a free-standing (100) film of 8 cation layers cut from cubic (Fm-3m) HfO2, bare, held to its symmetry | HSE06 on r²SCAN+rVV10 geometries (remark: not checked against measurements) | bulk energy of the parent phase with respect to monoclinic P21/c bulk: 237.2 meV per cation
isolated slab with 8 metal-atom layers built from bulk ferroelectric Pca21 ZrO2 in the (011) orientation, polar axis along c, 1 HF adsorbed on each surface per 38 Å² cell | r²SCAN on r²SCAN+rVV10 geometries (remark: not checked against measurements) | bulk energy of the parent phase with respect to monoclinic P21/c bulk: 50.0 meV per cation
free-standing (110) slab of tetragonal (P42/nmc) Hf0.5Zr0.5O2 with 6 cation layers, indexed using lattice parameters 3.6, 3.6 and 5.2 Å, Hf planes alternating with Zr planes, 2 O-to-NH exchange(s) per 26 Å² on each of the two surfaces | PBEsol on r²SCAN+rVV10 geometries (remark: not checked against measurements) | bulk energy of the parent phase with respect to monoclinic P21/c bulk: 106.6 meV per cation